HfZr2Ag in P4/mmm, +1% biaxial strain in the (110) plane by AM05 → density of states within about 0.2 eV of the Fermi level 0.840 states/eV per atom, mean Fermi velocity 2.695 10⁵ m/s
Al3Cu2Ni2 in I4mm, (001) plane strained biaxially by +2.4%, remaining dimensions unchanged by TM → density of states within about 0.2 eV of the Fermi level 0.355 states/eV per atom
HfO8Zr3 in P1 by PBE0@PBE → theoretical smallest direct gap 6.852 eV
Mn3N in P-6m2 by GGA-PBEsol → lattice constant a 2.556 Å, lattice constant c 6.328 Å, density 8.294 g/cm³, mean distance to the nearest neighbour 2.053 Å
CdMg4S6Zn in C2 by HSE → theoretical band gap 2.4 eV
Ge2In2Te7 in C2/m by MACE-MPA-0 (machine-learned potential) → bulk modulus 20 GPa
In4Se4Sn in Pa-3 by GGA-PBEsol → volume 29 Å³ per atom
Ag4Al5Ni in P3m1, (0001) in-plane biaxial strain of -3% by v2-sregTM → theoretical band gap 0.0 eV
AgNi7 in Fm-3m by GGA-PBEsol → energy of formation 0.1 eV per atom
Pt3Pd4 in R3 by r²SCAN → density of states within about 0.2 eV of the Fermi level 1.833 states/eV per atom, shear modulus (Hill average) 50.67 GPa, Young's modulus (Hill average) 141.3 GPa, elastic constant C11 297.6 GPa, elastic constant C12 189.6 GPa, elastic constant C13 178.0 GPa
CdGaInO4 in R3m, in the InGaZnO4 lattice by optB88-vdW → theoretical band gap 0.9 eV
B2 MoW, (001) in-plane biaxial strain of +2% by optB88-vdW → density of states within about 0.2 eV of the Fermi level 0.541 states/eV per atom, mean Fermi velocity 6.073 10⁵ m/s, energy relative to the unstrained cell 20.70 meV/atom, mean in-plane stress, positive in tension 10.24 GPa
AlV2W in P4_2/mmc by PET-OMat-S (machine-learned potential) → lowest optical phonon at the zone centre (negative if imaginary) 113.0 cm⁻¹
brookite O2Ti, (001) in-plane biaxial strain of +1.5% by GGA-PBEsol → hole mass (harmonic mean over directions) 1.533 m_e, energy relative to the unstrained cell 4.283 meV/atom, mean in-plane stress, positive in tension 4.597 GPa [expt.: unstrained O2Ti (anatase, I41/amd): hole mass = 0.8 m_e]
Ti4N2O5 in I4cm by r²SCAN → hole mass (harmonic mean over directions) 0.780 m_e
C3S8 in P-1, at 3 GPa by HSE06+D3(BJ) → theoretical smallest direct gap 2.387 eV